formula & space group & system & theory & remark & theoretical gap at face [eV] \\
\hline
(01$\bar{1}$2)-oriented F1 Ho1 O1 surface & R$\bar{3}$m, #166 & outermost layer OF, subsurface Ho & r2SCAN meta-GGA & 4f levels left out & 5.33 \\
Sn2MoO6 & P42/mnm & (001) surface, ending in SnO2 over MoO2 & r2SCAN+U & - & 1.45 \\
(101)-oriented Ag1 F1 Se1 Sr1 surface & P4/nmm, #129 & outermost layer Sr, subsurface AgF & r2SCAN meta-GGA & - & 1.16 \\
strontium magnesium antimonide (SrMg$_2$Sb$_2$) & P$\bar{3}$m1, #164 & (10$\bar{1}$1) face, outermost layer Mg, subsurface Sb & r2SCAN+rVV10 & - & 1.31 \\
CsB3O5 & P212121 & (001) surface, ending in half a plane of O over B, half a plane of O, O, Cs, B, B, O, O, O, O, B, B, Cs, O, 2 O, B, B, 2 O and O & r2SCAN meta-GGA & - & 4.31 \\
rock-salt CsH & Fm-3m & (100) surface, ending in CsH over CsH & r2SCAN+rVV10 & - & 2.44 \\
neodymium beryllium chromium sulfide (Nd$_3$BeCrS$_7$) & P6$_3$, #173 & (10$\bar{1}$0) face, outermost layer Nd, subsurface S, S and BeS & r2SCAN meta-GGA & 4f levels left out & 1.47 \\
(201)-oriented As2 Se3 surface & Pnma, #62 & outermost layer Se, subsurface As$_3$Se$_3$ & r2SCAN+rVV10 & - & 0.73 \\